When Mo7N13 in R3m, rhombohedral is calculated with r2SCAN+rVV10, the net magnetic moment μ is 0.00 Bohr magnetons per atom.
We ran r²SCAN on TiAl2O5 in Pnma, orthorhombic and found that its shear modulus of elasticity is 104 GPa and its Young's modulus (Y) is 267 GPa. In experiments on TiAl2O5 (Cmcm), the Young's modulus is 13 GPa.
We ran r²SCAN on Mg2Ca2SeS3 in P2/c, monoclinic and found that its volume is 21.1 Å³/atom.
We ran r²SCAN on Nb3Ca2CsO10 in P21/c, monoclinic and found that its heat of formation is -3.06 eV atom⁻¹.
We ran r²SCAN on the (001) facet of gamma-CaP2O6 in Cc, monoclinic and found that its γ_surf is 0.53 J/m^2.
We ran r²SCAN on Mo2Ag6O9 in R-3m, rhombohedral and found that its volume is 15.1 Å³/atom.
When IrCoFe2 in Fm-3m, cubic is calculated with r²SCAN, the largest atomic magnetic moment is 3.27 μ_B, the saturation magnetization is 2.13 T, the absolute spin polarisation at the Fermi level is 59 % and the FM stabilisation energy against the most favourable competing order is 182 meV per magnetic atom.
When Y2O2(CO3) in C2/c is calculated with r²SCAN, the volume is 12.1 Å³/atom.
We ran HSE06 on BiNa2SbO6 in P21/c, monoclinic and found that its calculated band gap is 1.99 eV.
We ran r²SCAN on the (100) facet of PbCa7O8 in Fm-3m, cubic and found that its γ_surf is 0.63 J/m^2.
We ran r²SCAN on ReV2N3 in P-6m2, hexagonal and found that its shear modulus of elasticity is 157 GPa and its Young's modulus (Y) is 413 GPa.
We ran HSE06 on SiS2 in P21/c, monoclinic and found that its calculated band gap is 4.08 eV.
When CaGeSi in R-3m is calculated with r2SCAN+rVV10, the bulk modulus B_0 is 64 GPa.
We ran r2SCAN+rVV10 on Te in Pnnm, orthorhombic and found that its heat of formation is 0.07 eV atom⁻¹. In experiments on Te (amorphous), the formation enthalpy is 2.7 kcal/mol (298 K, relative to crystalline Te).
We ran r²SCAN on Zn2Ti2N in P-3m1, trigonal and found that its shear modulus of elasticity is 91 GPa and its Young's modulus (Y) is 224 GPa.
We ran r²SCAN on the (103) facet of Pt2EuSi2 in I4/mmm, tetragonal and found that its E_vac − E_F is 3.79 eV.
When the (100) facet of La3NTe3 in Cmce, orthorhombic is calculated with r2SCAN+rVV10, the γ_surf is 0.53 J/m^2.
When SnMg4As4 in P-43m, cubic is calculated with r2SCAN+rVV10, the net magnetic moment μ is 0.00 Bohr magnetons per atom.
We ran r²SCAN on the (0001) facet of AlPtIrSi3 in R3m, rhombohedral and found that its γ_surf is 1.14 J/m^2.
When the (111) facet of NiLaSi2 in Cmcm, orthorhombic (without spin polarization) is calculated with LDA, the γ_surf is 1.58 J/m^2.
When In4GeS4 in Pa-3, cubic is calculated with HSE06, the net magnetic moment μ is 0.00 Bohr magnetons per atom.
When Pt3Ni5 in Immm, orthorhombic is calculated with r²SCAN, the net magnetic moment μ is 0.67 Bohr magnetons per atom.
When AlGaPt4Ge2 in Pm, monoclinic is calculated with r²SCAN, the shear modulus of elasticity is 59 GPa and the Young's modulus (Y) is 159 GPa.
We ran r²SCAN on the (201) facet of Cd2Si3Se8 in P-4, tetragonal (remark: perhaps lowered by a distortion) and found that its γ_surf is 0.42 J/m^2.
We ran r2SCAN+U on Li3CuF6 in R-3 (remark: the magnetic order is undecided) and found that its net magnetic moment μ is 0.00 Bohr magnetons per atom.
When Na3Cu9P4S16 in P-4m2 is calculated with HSE06, the calculated smallest direct gap is 2.44 eV, the crystallographic density D_x is 3.50 g/cm^3 and the energy above the convex hull of competing phases is 20 meV atom⁻¹.
We ran r²SCAN on the (001) facet of AlCo3Mn2 in Cmmm, orthorhombic and found that its γ_surf is 2.27 J/m^2.
We ran r²SCAN on BiSn2Ir3VTaZr in Cm, monoclinic and found that its calculated smallest direct gap is 1.07 eV.
When Ni8Nd8Sr3Sb8Te3 in Imm2, orthorhombic is calculated with HSE06 (remark: 4f levels left out), the calculated smallest direct gap is 0.54 eV and the bandgap calculated with spin–orbit coupling (SOC) is 0.38 eV.
When AlCuMgLi in Cm, monoclinic is calculated with RPA on RPBE's orbitals, for r2SCAN's lowest face, the surface energy in the random phase approximation is 0.81 J/m^2.
When the (0001) facet of VGd2O2Se2 in R-3m, rhombohedral is calculated with r²SCAN, the γ_surf is 1.36 J/m^2.
When Cu2AgO4 in C2/m, monoclinic is calculated with r2SCANh, the heat of formation is -0.36 eV atom⁻¹.